Simulation summary

Formula  Space group  System  Theory  Remark  Result
rhombohedral bismuth(III) selenide  -  Br dopant on a Se site (Br_Se), on the 6c site with 3 Bi neighbours at a mean 2.85 Å  r²SCAN+rVV10 with HSE06 band edges  a further charge may be stable; this method missed its lab check  highest stable charge 1 e; lowest stable charge 0.00 e
reaction AlH(EtCp)* → Al(EtCp)* + H* on Al-terminated NiAl(100)  -  -  RPBE//rev-vdW-DF2  an adsorbate's ring lies on the surface, and has nearly left its metal  activation barrier from the adsorbed reactant 0.62 eV
a-InGaZnO (In:Ga:Zn = 1:4:1)  -  O atom (bonded to 1 In, 1 Ga and 1 Zn; 2.71 Å from the defect) at interstitial H (charge -1; as H on metal; nearest metals Zn at 1.8 Å, In at 1.9 Å, Ga at 2.9 Å, Zn at 2.9 Å and In at 3.1 Å)  HSE06 on r²SCAN geometries  such values missed their lab check; a learned potential made the glass; usually not the lowest form at this charge  quadrupole coupling C_Q of ¹⁷O 5.15 MHz
Si2N2O  Cmc21  Al on Si's site next to O on N's site, charge -1, spin 1/2, about C1 symmetry, nucleus: O with 1 Si at 1.59 Å and 1 Al at 1.74 Å, part of the defect, 2.73 Å from the atom with the most spin  r²SCAN on HSE06 geometries  this charge is never the stable one  quadrupole coupling eQVzz/h of ¹⁷O -3.12 MHz; net spin on the atom (in its Voronoi cell) 0.000 electrons
Rh_4 supported on α-cristobalite SiO2(101) at a surface NH2 coverage of 4.9 nm⁻²  -  lowest form found, unreacted with the surface  rev-vdW-DF2  the same calculation in r2SCAN+rVV10 missed its lab check; may include a change of the surface itself; rests on an intact structure that is metastable against reacting with the surface; the surface is metastable, as it has a lower form  binding energy per atom against isolated adatoms (positive if bound) 0.90 eV; energy to detach one atom as an isolated adatom 1.74 eV; energy per atom relative to the bulk metal 2.74 eV; binding energy per atom against free atoms (positive if bound) 3.38 eV; energy to split into adsorbed clusters of 2 and 2 atoms 0.75 eV
a-InGaZnO (In:Ga:Zn = 1:3:6)  -  Ga atom (bonded to 4 O; 3.22 Å from the defect) at interstitial H (charge +1; as a hydroxyl; nearest metals Zn at 2.3 Å, Zn at 2.4 Å, Zn at 2.5 Å, Ga at 2.8 Å and Zn at 2.8 Å)  r²SCAN  not checked against measurements; a learned potential made the glass; without the cell's charged background, about 0.2 eV higher per unit of positive charge; with the core hole its sign may differ  initial-state Ga 1s binding-energy shift (relative to its element's mean in the defect-free film) 0.14 eV; initial-state Ga 1s binding-energy shift (relative to the same atom without the defect) 0.13 eV
adsorbed HI on Mo(110) (cyclopentadienyl precoverage 2.3 nm⁻²)  -  1.75 nm² cell  rev-vdW-DF2  this method missed its lab check on clean surfaces; an adsorbed state may be short-lived; the clean surface's cell may differ in width  change in adsorption energy from the clean surface (positive if weaker) 0.01 eV
alpha-aluminum oxide  -  Ca dopant on an Al site (Ca_Al), charge +1, spin 1, about C1 symmetry, nucleus: Al with 6 O at 1.85 to 1.97 Å, 1.87 Å from the atom with the most spin  r²SCAN on HSE06 geometries  the isotropic part lacks core polarization  isotropic ²⁷Al hyperfine coupling a -5.79 MHz; axial ²⁷Al hyperfine coupling b (A∥ = a + 2b) 0.31 MHz
GaN(10-10), with one OH on each top Ga and one H on each top N  -  etch step *Ga + *NH2 + HBr(g) → *Ga-Br + NH3(g) (HBr turning NH2 into NH3; once the site has reacted with 1 HBr), 0.99 nm² cell  r²SCAN+rVV10  other bonds change too  calculated gap of the thin slab with its surface states (after the step, with any gaseous product gone) 1.63 eV
reaction [Co(H2PO4)(H2O)5]²⁺ + H2PO4⁻ ⇌ [Co(H2PO4)2(H2O)4]⁺ + H2O in aqueous solution  -  ligand, in any protonation state: phosphate  PBE0-D3(BJ)/SMD//B3LYP-D4 with no outer waters  the same calculation in ωB97M-V/SMD missed its lab check; the method's mean absolute error on like measurements is 10.0 log units  log10 of the binding constant at 25 °C 11.6
Si(110) surface with each topmost Si atom bonded to one H atom  -  etch step (*Si)(*SiH)2SiH + F2(g) → (*Si)(*SiH)2SiF + HF(g) (F2 replacing H), 1.25 nm² cell  RPBE//r²SCAN+rVV10  r2SCAN+rVV10 missed its lab check on barriers; a lower path may exist; for an etchant aimed at that atom, though a free one may go elsewhere; no saddle was found; the molecule's second half may instead land elsewhere or escape  overall barrier (largest rise from any state to a later one, desorption included) 0.00 eV
reaction TiCpCl3* → TiCl3* + (Cp)* on Al-terminated γ-TiAl(110) precovered with 7.3 CH3 per nm²  -  1.37 nm² cell  harmonic transition-state theory on optB88-vdW//rev-vdW-DF2  the same calculation in rev-vdW-DF2 missed its lab check on clean surfaces' barriers; the saddle has no imaginary mode on a rigid slab; the surface itself rearranges; the program warned about an electronic state; counts from the reactant's rearranged layer; a lower path may have been missed; DFT didn't follow the whole path; may be too fast, as any rise to the separated fragments isn't counted  log10 of the reaction probability per collision from the gas (300 °C, if the layer doesn't block it) -8.4
Ge (Fd-3m) with Mg on 0.781% of the Ge sites (3.4×10²⁰ cm⁻³)  -  periodic array of neutral dopants, at the undoped r2SCAN lattice, no spin-orbit coupling, conduction band edge taken at L  r²SCAN  not checked against measurements; the band is ill-defined at some k-points; the mass is rough, as the band is strongly mixed  band velocity relative to the undoped band's (corrected for the array's band folding, at the Fermi surface) 0.84
hydroxylated wurtzite ZnO(0001), with 5.6 bridging OH per nm²  -  surface Zn atom (bonded to 3 O, and to Cl of the adsorbate; 1.4 Å below the adsorbate-free surface's top heavy atom; Zn-O 1.92 to 1.96 Å, Zn-adsorbate Cl 2.41 Å) beside intact adsorbed HfCl4, coverage 0.92 per nm²  HSE06 ΔSCF on r²SCAN+rVV10 geometries  its lab check passed, but had no case like this; the slab has an unscreened polarization field; the slab's own field lowers the top's lines by roughly 0.2 eV against the substrate's; its calibration, in a metal, may not carry over; a bond of the surface opens  core-level Zn 2p3/2 binding energy (from the vacuum level of the adsorbate-free surface, calibrated to one measured line) 1024.54 eV
W at the Σ3 (112)[1-10] symmetric tilt grain boundary in fcc Rh  -  substituting for Rh, 1.41 solute atoms per nm²  LAK + Landauer transport  the same calculation in r2SCAN missed its lab check on pure metals' clean boundaries; the solute hardly binds there; the solute's site lies off the boundary plane; may not be converged  specific resistance added to the clean boundary's 0.047 fΩ m²; specific resistance 0.395 fΩ m²; mean electron reflection probability 47.9 %; Landauer conductance per area 1.214 ×10¹⁵ S/m²
beta-gallium(III) oxide  -  Re dopant on a Ga site (Re_Ga), on the Ga site with 4 O neighbours at a mean 1.84 Å, net spin 0 μB at charge +4 and 1 μB at charge +3, in a metastable form at charge +3  r²SCAN  -  mass-weighted displacement ΔQ between the charge states (+4/+3) 10.14 amu^½ Å; largest displacement of an atom between the charge states (+4/+3) 0.63 Å